Simulation summary

crystal, system, theory, remark, "max. He depth relative to the highest host atom (positive below, negative above) [Å]", minimum projectile–Si distance along the trajectory [Å], "maximum recoil energy E_r,max of Si slab atoms [eV]"
clean Si(100) surface with the p(2×2) buckled-dimer reconstruction, "one impact of a neutral 12 eV He atom, incident along the normal, on a line that passes 1.79 Å from Si at the top and 0.84 Å from Si 1.4 Å below the top, slab at 0 K", r2SCAN molecular dynamics, "one trajectory, not a mean", 1.41, 1.31, 0.84